formula & symmetry & case & method & remark & result \\
\hline
Au$_{4}$GeBi$_{2}$(010) & P2$_{1}$/m & t$_{film}$ = 9.2 Å & WC & - & density of electronic states g(E) within roughly 0.2 eV on either side of the Fermi level 0.389 states/eV per atom \\
Pd$_{4}$AuCu & - & thin (110)-oriented layer, ~12 Å thick, outermost Au replaced by Li & HSE06 hybrid DFT & - & density of electronic states g(E) within roughly 0.2 eV on either side of the Fermi level 0.503 states/eV per atom \\
ScAg2Zn & Cmcm & (001) surface, 9.2 Å film & DFT (PBEsol) & - & density of electronic states g(E) within roughly 0.2 eV on either side of the Fermi level 0.745 states/eV per atom \\
CrPt5 & P4/mmm & - & r2SCAN meta-GGA & - & density of electronic states g(E) within roughly 0.2 eV on either side of the Fermi level 1.175 states/eV per atom; spin polarization P close to the Fermi level 36.62 %; largest on-site spin moment 3.001 μB \\
V$_{2}$Pt(001) & Fmmm & t$_{film}$ = 17.6 Å & MGGAC & - & density of electronic states g(E) within roughly 0.2 eV on either side of the Fermi level 1.248 states/eV per atom \\
Ag$_{3}$Zn$_{3}$Al(0001) & P6$_{3}$/m & t$_{film}$ = 4.4 Å & HSE06 hybrid DFT & doubtful & density of electronic states g(E) within roughly 0.2 eV on either side of the Fermi level 0.457 states/eV per atom \\
Pt4Cu & R-3m & (10-11) surface, 4.7 Å film & r2SCAN meta-GGA & doubtful: the cells may differ in a second way, such as a distortion that only some of them made, so their differences needn't come from the stated change & density of electronic states g(E) within roughly 0.2 eV on either side of the Fermi level 1.244 states/eV per atom \\
La$_{6}$NbO$_{12}$(11$\bar{2}$0) & R$\bar{3}$ & t$_{film}$ = 10.2 Å & r²SCAN+D3(BJ)-ATM & - & density of electronic states g(E) within roughly 0.2 eV on either side of the Fermi level 0.841 states/eV per atom \\